GGA-PBE run on beta-tridymite silica in P63/mmc, no. 194 finished: lattice parameter along the a axis = 5.279 Å, c-axis length = 8.616 Å, calculated density = 1.919 g cm⁻³, mean NN distance = 1.616 Å [experimental value: a = 5.03, c = 8.22 Å (high-tridymite, hexagonal), density 2.2 g/cm³ (high tridymite, high-temperature form)]
DFT-LDA run on Ta2O5 in I4/mmm finished: lattice parameter along the a axis = 5.221 Å, c-axis length = 9.562 Å, calculated density = 5.629 g cm⁻³, mean NN distance = 1.900 Å [experimental value: Ta2O5 (rhombic): density 8.2 g/cm³]
DFT-LDA run on K3Cl2I in P-6m2, no. 187 finished: lattice parameter along the a axis = 4.324 Å, c-axis length = 11.80 Å, calculated density = 2.739 g cm⁻³, mean NN distance = 3.131 Å
GGA-PBE run on Cr3C2N in P-62m, +1.6% biaxial strain in the (0001) plane (remark: doubtful) finished: lattice parameter along the a axis = 4.753 Å, c-axis length = 2.578 Å, calculated density = 6.386 g cm⁻³, mean NN distance = 2.039 Å, shortest bond length from Cr to its first coordination sphere = 2.035 Å, longest Cr–neighbour distance in the first coordination sphere = 2.047 Å